First-principles data

formula  space group  method  result
V2Co2GaSb  I-42d  DFT (r2SCAN)  nearest-neighbour bond length d(V–Co) 2.36 Å; nearest-neighbour bond length d(Co–Ga) 2.41 Å; nearest-neighbour bond length d(Co–Sb) 2.46 Å
Mg2MnGaN4  #31  DFT (r2SCAN)  bulk elastic modulus 156 GPa
ZrCl  #164  r²SCAN+rVV10  mean ε2 over 800–2500 nm (interband only, no Drude term) 11
Sr2Cu2ZnO2Se2  #139  DFT (r2SCAN)  energy separation between the two highest valence bands 0.00 eV